Computed values

GaTeCl (space group Pnnm), sheet, 1 layer / SCAN / m_h* (harmonic average over directions) 0.295 m0